crystal; space group; method; result
SrPdPt3B; No. 191; r²SCAN; "EFG Vzz (Pt) -22.7 ×10²¹ V/m²; EFG asymmetry parameter η at the Pt site 0.76"
Sr4Pd2Pt; No. 166; r²SCAN; "EFG Vzz (Pt) 0.88 ×10²¹ V/m²; EFG asymmetry parameter η at the Pt site 0.00"
Ir2TiAl; I4/mmm; r²SCAN; "EFG Vzz (Ir) 12.5 ×10²¹ V/m²; EFG asymmetry parameter η at the Ir site 0.00; magnitude of the Ir quadrupole coupling constant 247 MHz; highest-frequency Ir NQR line 123 MHz"
Hf2CoIr2CuGa2; P-4m2; r²SCAN; "EFG Vzz (Hf) -2.60 ×10²¹ V/m²; highest-frequency Hf NQR line 41.0 MHz"
Ni2AuZn4; No. 139; r²SCAN; "EFG Vzz (Au) 19.6 ×10²¹ V/m²; EFG asymmetry parameter η at the Au site 0.00"
CuOsBr6; No. 12; r²SCAN+U+rVV10; "EFG Vzz (Os) 17.2 ×10²¹ V/m²; EFG asymmetry parameter η at the Os site 0.15"
Co4NiIr4; No. 139; r²SCAN; "EFG Vzz (Ir) -6.42 ×10²¹ V/m²; EFG asymmetry parameter η at the Ir site 0.23; magnitude of the Ir quadrupole coupling constant 127 MHz; highest-frequency Ir NQR line 63.9 MHz"
Ca3LaAu4; No. 229; r²SCAN; "EFG Vzz (Au) 7.91 ×10²¹ V/m²; EFG asymmetry parameter η at the Au site 0.00; magnitude of the Au quadrupole coupling constant 105 MHz; highest-frequency Au NQR line 52.3 MHz"
FePd2Se6; No. 12; r²SCAN+rVV10; "EFG Vzz (Fe) -9.53 ×10²¹ V/m²; EFG asymmetry parameter η at the Fe site 0.73"
Sc2IrGa2; No. 127; r²SCAN; "EFG Vzz (Ir) 38.7 ×10²¹ V/m²; EFG asymmetry parameter η at the Ir site 0.00"
Rb3OsH7; No. 136; r²SCAN; "EFG Vzz (Os) -13.8 ×10²¹ V/m²; EFG asymmetry parameter η at the Os site 0.48; magnitude of the Os quadrupole coupling constant 287 MHz; highest-frequency Os NQR line 149 MHz"
TbAu2Si2; No. 139; r²SCAN; "EFG Vzz (Au) -12.1 ×10²¹ V/m²; EFG asymmetry parameter η at the Au site 0.00; magnitude of the Au quadrupole coupling constant 160 MHz; highest-frequency Au NQR line 79.8 MHz; EFG Vzz (Si) -0.03 ×10²¹ V/m²"